r2SCAN+rVV10 gives an N atom (in H7HfIN3Si; bonded to H, Si and Hf) of the adsorbed product of the step Hf-N-H* + SiH2I2 → Hf-N-SiH2I* + HI (earlier: HfCl4 binds at N-H and loses Cl as HCl, then NH3 replaces the grafted group's Cl with NH2, releasing HCl (three times)) on β-Si3N4(0001) surface with 6.0 NH2 and 6.0 NH groups per nm² (coverage 0.67 per nm²) (remark: the product may have lower forms) a N–H bond length of 1.01 Å, a N–Si bond length of 1.68 Å, a N–Hf bond length of 2.15 Å and a perpendicular height above the outermost heavy atom of the adsorbate-free substrate of 1.8 Å.
r2SCAN+rVV10 predicts that an N atom (bonded to 2 H and C, and to Ru of the surface; donating an H bond to O) of intact adsorbed aniline on Ru(0001), with a quarter layer of O in hcp hollows (2×2) (coverage 0.99 per nm²) has a N–H bond length of 1.02 Å, a N–C bond length of 1.43 Å, a N–Ru bond length to the surface of 2.23 Å, a length of the hydrogen bond donated to oxygen, measured between H and the acceptor of 2.29 Å and a perpendicular height above the outermost heavy atom of the adsorbate-free substrate of 1.0 Å.
r2SCAN+rVV10 gives an N atom (bonded to H and 2 C, and to Ir of the surface) of intact adsorbed pyrrole on Ir(111) (clean surface) (coverage 0.98 per nm²) a N–H bond length of 1.02 Å, a N–C bond length of 1.47 Å, a N–Ir bond length to the surface of 2.14 Å and a perpendicular height above the outermost heavy atom of the adsorbate-free substrate of 2.1 Å.
r2SCAN+rVV10 gives an N atom (in C6H6N; bonded to H and C, and to 2 Co of the surface) of the adsorbed product of the step aniline → NHPh* + H* (aniline dissociates at a bond to H) on Co(0001) (clean surface) (coverage 1.19 per nm²) (remark: the product may have lower forms) a N–H bond length of 1.02 Å, a N–C bond length of 1.39 Å, a minimum adsorbate–substrate bond length d(N–Co) of 2.01 Å, a d_max(N–Co_surf) of 2.23 Å and a perpendicular height above the outermost heavy atom of the adsorbate-free substrate of 1.7 Å.
r2SCAN+rVV10 predicts that an N atom (bonded to 2 H and C, and to Hf of the surface) of intact adsorbed BuNH2 on amorphous HfO2 with a surface OH density of 6.7 nm⁻² (coverage 0.84 per nm²) (remark: one small patch, and a learned potential made the glass) has a N–H bond length of 1.02 Å, a N–C bond length of 1.48 Å, a N–Hf bond length to the surface of 2.44 Å and a perpendicular height above the outermost heavy atom of the adsorbate-free substrate of -1.4 Å.
r2SCAN+rVV10 gives an N atom (bonded to 2 H and C; N-C 1.46 Å) of gaseous ethylenediamine (isolated molecule) a N–H bond length of 1.01 Å.
r2SCAN+rVV10 gives an N atom (in C12H31AlN3; bonded to H, 2 C and Al; donating an H bond to O) of reacted Al(NEt2)3 (turned into C12H31AlN3 (with H from the slab, on O)) on α-cristobalite SiO2(101) surface with 4.9 single silanol groups per nm² (coverage 0.61 per nm²) (remark: other products may be lower) a N–H bond length of 1.02 Å, a distance from N to its nearest bonded C neighbour of 1.49 Å, a largest bonded N–C distance of 1.51 Å, a N–Al bond length of 2.03 Å, a length of the hydrogen bond donated to oxygen, measured between H and the acceptor of 2.19 Å and a perpendicular height above the outermost heavy atom of the adsorbate-free substrate of 1.4 Å.
r2SCAN+rVV10 gives an N atom (bonded to H and 2 C, and to Ru of the surface) of intact adsorbed HNEtMe on bare RuAl(110) (coverage 1.00 per nm²) a N–H bond length of 1.02 Å, a N–C bond length of 1.48 Å, a N–Ru bond length to the surface of 2.28 Å and a perpendicular height above the outermost heavy atom of the adsorbate-free substrate of 2.4 Å.
r2SCAN+rVV10 predicts that an N atom (bonded to H, C and N) of gaseous benzotriazole (isolated molecule) has a N–H bond length of 1.01 Å, a N–C bond length of 1.36 Å and a length of the N–N bond of 1.36 Å.
r2SCAN+rVV10 predicts that an N atom (bonded to 2 H and C, and to Al of the surface) of intact adsorbed aniline on amorphous Al2O3 with 7.2 F per nm² (coverage 0.90 per nm²) (remark: one small patch, and a learned potential made the glass; the surface is metastable, as it has a lower form; a bond of the surface opens) has a N–H bond length of 1.02 Å, a N–C bond length of 1.45 Å, a N–Al bond length to the surface of 2.03 Å and a perpendicular height above the outermost heavy atom of the adsorbate-free substrate of 0.2 Å.
r2SCAN+rVV10 predicts that an N atom (in C5H16NSi, which has no bond to the surface; bonded to H, 2 C and Si; donating an H bond to O) of reacted SiMe3(NMe2) (turned into C5H16NSi (with H from the slab, with no bond to the surface)) on hydroxylated anatase TiO2(001) slab with 4.7 terminally bound OH per nm² of surface (coverage 0.78 per nm²) (remark: the real surface's full reconstruction is left out; other products may be lower) has a N–H bond length of 1.07 Å, a N–C bond length of 1.49 Å, a N–Si bond length of 1.85 Å, a length of the hydrogen bond donated to oxygen, measured between H and the acceptor of 1.57 Å and a perpendicular height above the outermost heavy atom of the adsorbate-free substrate of 2.1 Å.
r2SCAN+rVV10 predicts that an N atom (bonded to H, C and N, and to Ni of the surface) of intact adsorbed benzotriazole on pristine NiSi(010) in the Pnma setting with b as the smallest lattice parameter (coverage 0.89 per nm²) (remark: the thin slab distorts; the surface is metastable, as it has a lower form) has a N–H bond length of 1.02 Å, a N–C bond length of 1.43 Å, a length of the N–N bond of 1.48 Å, a N–Ni bond length to the surface of 2.13 Å and a perpendicular height above the outermost heavy atom of the adsorbate-free substrate of 1.8 Å.
r2SCAN+rVV10 predicts that an N atom (bonded to H, and to 2 Al and Ni of the surface) of intact adsorbed NH on bare NiAl (110) substrate (coverage 1.08 per nm²) has a N–H bond length of 1.01 Å, a N–Al bond length to the surface of 1.88 Å, a N–Ni bond length to the surface of 1.96 Å and a perpendicular height above the outermost heavy atom of the adsorbate-free substrate of 1.1 Å.